Crystal  Space group  System  Functional  Ionisation energy [eV]
LiSnBr3  P21/m  (010) slab, t_film = 4.3 Å  HSE06  6.86